formula & space group & case & method & remark & result \\
\hline
BHF(a) → BH(a) + F(a) on the Mo(321) facet & - & - & harmonic transition-state theory on optB88-vdW//rev-vdW-DF2 & the same calculation in rev-vdW-DF2 missed its lab check on barriers & log10 of the forward rate constant in s⁻¹ (200 °C) 9.6; log10 of the forward rate constant in s⁻¹ (300 °C) 10.2; log10 of the forward rate constant in s⁻¹ (400 °C) 10.6; log10 of the backward rate constant in s⁻¹ (300 °C, per site at unit coverages) 2.7 \\
isolated Rb⁰–Tl⁰ atom pair & - & pair energy minus the sum of the isolated-atom energies, lowest state found & scalar-relativistic ωB97M-V & not checked against measurements & interaction energy (0.8 Å apart) 687.8 eV; interaction energy (0.9 Å apart) 425.8 eV; interaction energy (1 Å apart) 269.6 eV \\
enol tautomer of acetylacetone adsorbed on bare Cu(100) & - & non-dissociative adsorption, θ = 0.99 nm⁻² & rev-vdW-DF2 & the same calculation in r2SCAN+rVV10 missed its lab check & adsorption energy (negative if bound) -0.51 eV \\
amorphous SiOC (9 at.% C, no H, modeled as Si$_{42}$C$_{10}$O$_{64}$) & - & one Ne atom, most favorable site in one cell, center to nearest glass atom 3.03 Å before insertion, shortest contact after insertion 3.04 Å for Ne–O & r2SCAN+rVV10 & not checked against measurements; the glass is a bond-switching model & solution energy (from the free gas, negative if bound) -0.15 eV; zero-point correction to the solution energy 0.01 eV \\
α-cristobalite SiO$_2$(101) with single silanols (one OH per surface Si) at 4.9 per nm² & - & reaction O-AlMe(OiPr)* + O3 → O-Al(OiPr)(OOOMe)* (oxidant's insertion; following O-H* + AlMe2(OiPr) → O-AlMe(OiPr)* + CH4; the grafted Al is bonded to one O and one OH of the surface), 1.63 nm² supercell & r2SCAN+rVV10 & - & Al-O distance at the transition state (a bond that the reaction forms) 2.24 Å; C-O distance at the transition state (a bond that the reaction forms) 3.39 Å; Al-C distance at the transition state (a bond that the reaction breaks) 1.96 Å; lower bound on the transition state's imaginary frequency 36 cm-1 \\
the gas-phase dissociative ionization e⁻ + SbCl2Br → SbClBr⁺ + Cl + 2 e⁻ & - & - & CCSD(T)//ωB97X-D3(BJ) & not checked against measurements & thermochemical threshold energy at 0 K 11.49 eV \\
shorted MIM capacitor with a wurtzite GaN(0001) dielectric and W(110) electrodes & - & 8 cation planes thick, bcc W strained to fit the film, single domain & PBEsol with a finer k-mesh on r2SCAN+rVV10 geometries & the same calculation in HSE06 missed its lab check; an interface reacted; a band edge is near the Fermi level in r2SCAN+rVV10, so carriers may spill into the film; in GaN, electron barriers came out too high and hole barriers too low & electron barrier (interface that the polarization points away from) 0.05 eV; electron barrier (interface that the polarization points toward) 1.05 eV; hole barrier (interface that the polarization points away from) 1.84 eV; hole barrier (interface that the polarization points toward) 0.85 eV \\
SiCl$_2$I$_2$ on the Si/Ti-terminated C54 TiSi$_2$(131) surface (a < b < c setting) & - & - & rev-vdW-DF2 & this method missed its lab check on binding energies; an adsorbate has partly split; some starts fell apart, so it may be short-lived & harmonic free energy of adsorption at 10 Pa (200 °C) -1.37 eV; harmonic free energy of adsorption at 10 Pa (300 °C) -1.11 eV; harmonic free energy of adsorption at 10 Pa (400 °C) -0.85 eV \\
a-InGaZnO$_4$ with a surface OH coverage of 6.9 per nm² & - & reaction O-H* + Hf(NMe2)4 → O-Hf(NMe2)3* + HNMe2 (Hf(NMe2)4 = tetrakis(dimethylamido)hafnium) at a full inhibitor layer of butanethiol (bound by BuSH + OH* → C4H9S* + H2O; 5.2 per nm²), less one molecule per cell,, surface cell area 1.16 nm² & r2SCAN+rVV10 & not checked against measurements; a surface atom is drawn up, over an unknown barrier; one patch of a glass that a learned potential made; the slab has a lower form & reaction energy (from the separated reactants to the adsorbed products) 0.08 eV; reaction energy (from the separated reactants to the separated products) -0.07 eV \\
V/1T-PtSe$_2$ monolayer with one upper-face Se monovacancy (one V atom, no substrate) & - & - & rev-vdW-DF2 on r2SCAN+rVV10 geometries & the same calculation in r2SCAN+rVV10 missed its lab check; a lower state that displaces an atom of the sheet isn't counted & binding energy (at its deepest site, against the free atom, positive if bound) 5.13 eV; energy relative to an adatom on the pristine sheet (at its deepest site) -2.05 eV \\
bare Ta(110) substrate & - & ordered monolayer of the thiol C2H6S (R-SH → RS* + ½ H2, R = ethyl), coverage 3.72 molecules nm⁻², 2 per surface cell & optB88-vdW on rev-vdW-DF2 geometries & this kind of calculation missed its lab check; such changes were mostly too negative; noisy by about 0.05 eV & change in work function on coating -2.09 eV \\
Al(CH$_3$)$_2$Cl$_2$* → Al(CH$_3$)Cl$_2$* + CH$_3$* on Al-terminated θ-CuAl$_2$(001) & - & - & optB88-vdW//rev-vdW-DF2 & this method puts whole depositions too far uphill & reaction energy (each species adsorbed separately) -0.21 eV \\
clean tungsten (110) surface & - & reaction RuCp2 → C10H9Ru* + H* (by C-H scission; RuCp2 = bis(cyclopentadienyl)ruthenium), surface cell area 1.13 nm² & rev-vdW-DF2//r2SCAN+rVV10 & r2SCAN+rVV10 missed its lab check on barriers; crowded by its periodic images & transition-state energy (relative to the separated reactants) -2.89 eV \\
aqueous half-reaction [CeCl2(H2O)6]²⁺ + H2O + e⁻ ⇌ [CeCl2(H2O)7]⁺ & - & - & ωB97M-V/SMD//B3LYP-D4 with no outer waters and a literature proton hydration energy & this method missed its lab check; the method's mean absolute error on like measurements is 0.49 V & standard reduction potential vs SHE 2.33 V \\
pristine (001) facet of m-HfO$_2$ & - & surface Hf atom (bonded to 5 O, and to O of the adsorbate; 0.9 Å below the adsorbate-free surface's top heavy atom; one of 2 alike) beside reacted H2O (split into OH (on Hf) and H (on O)), surface coverage 0.95 nm⁻² & r2SCAN+rVV10 & the surface is metastable, as it has a lower form; other products may be lower & shortest bond length Hf-O 2.00 Å; longest bond length Hf-O 2.23 Å; bond length Hf-O (to the adsorbate) 2.21 Å \\
tungstenite (tungsten disulfide) & P6$_3$/mmc & Si dopant on a S site & r2SCAN+rVV10 & - & unpaired electrons (charge -1) 1; unpaired electrons (charge -2) 0.0; local moment on the Si atom (charge -1, in its PAW sphere) 0.24 μB \\
bare Ru(0001) & - & reaction RuO4 → RuO3* + O* at a full inhibitor layer of HCOOH (bound by HCOOH → CHO2* + ½ H2; 7.6 per nm²), less one molecule per cell,, 1.57 nm² cell & r2SCAN+rVV10 & not checked against measurements; its electronic state is in doubt; the inhibitors move aside, over an unknown barrier & transition-state energy (relative to the separated reactants) -1.74 eV; activation barrier (from the adsorbed state) 0.87 eV; shift of the transition-state energy by the inhibitor (inhibited less uninhibited surface, each at its best site) 3.52 eV \\
reaction CH* → C* + H* on Al/Sc-terminated Al3Sc(111) precovered with 14.6 N per nm² & - & supercell area of 1.16 nm² & RPBE//rev-vdW-DF2 & not checked against measurements; the surface itself rearranges; the layer rearranges into a lower form than its reference; the layer rearranges into a higher form than its reference, and a lower one may exist; the layer has a lower arrangement that the search missed; may include a further rebuilding of the surface & reaction energy (each species adsorbed separately) -1.06 eV \\
CH$_2$C(O)CHCHCHCH adsorbate on Ir(211) & - & - & optB88-vdW//rev-vdW-DF2 & the same calculation in rev-vdW-DF2 missed its lab check & formation energy (against CH4(g), H2O(g) and H2(g)) 4.29 eV \\
amorphous Al2O3 with 7.2 OH per nm² & - & Si atom (bonded to 4 Br, and to O of the surface) of intact adsorbed SiBr4, coverage 0.90 per nm² & HSE06 ΔSCF on r2SCAN+rVV10 geometries & its lab check passed, but had no case like this; one small patch, and a learned potential made the glass; the surface is metastable, as it has a lower form; at best metastable, as a reacted form is lower & core-level Si 2p3/2 binding energy (from the vacuum level of the adsorbate-free surface, calibrated to one measured line) 108.31 eV \\
gas-phase dissociative electron attachment e⁻ + Sn(vinyl)4 → Sn(vinyl)3⁻ + C2H3 & - & - & ωB97M-V//ωB97X-D3(BJ) & not checked against measurements & thermochemical threshold energy at 0 K 1.29 eV \\
hydroxylated m-ZrO$_2$(001), OH_br density = 7.5 nm⁻² (br = bridging) & - & reaction O-Hf(NMe2)3* + H2O → O-Hf(NMe2)2(OH)* + HNMe2 (co-reactant's ligand exchange; following O-H* + Hf(NMe2)4 → O-Hf(NMe2)3* + HNMe2; the grafted Hf is bonded to two O and one OH of the surface), 1.07 nm² supercell & rev-vdW-DF2//r2SCAN+rVV10 & not checked against measurements & adsorption energy before reaction (negative if bound) -0.81 eV; reaction energy (from the separated reactants to the separated products) -0.30 eV; reaction energy (from the separated reactants to the separated products, at the best site found) -0.95 eV; reaction energy (from the separated reactants to the adsorbed products, before desorption) -0.96 eV; desorption energy of the gaseous product 0.67 eV \\
wurtzite-type AlN with magnesium substituted on 16.7% and titanium on 16.7% of the cation sites & - & (0001) film, in-plane biaxial strain +3%, a single quasi-random Al$_{32}$Mg$_8$Ti$_8$N$_{48}$ configuration & r2SCAN & not checked against measurements & static permittivity perpendicular to c (at fixed strain) 9.94; static permittivity along c (at fixed strain) 13.60 \\
diamond cubic silicon & Fd$\bar{3}$m & Au on a lattice site, charge +1, spin 1, about Cs symmetry, nucleus: Si with 3 Si at 2.34 to 2.35 Å and 1 Au at 2.44 Å, 2.44 Å from the atom with the most spin & HSE06 & the ground state is unsure; the isotropic part lacks core polarization & isotropic ²⁹Si hyperfine coupling a -43.3 MHz; axial ²⁹Si hyperfine coupling b (A∥ = a + 2b) -17.2 MHz \\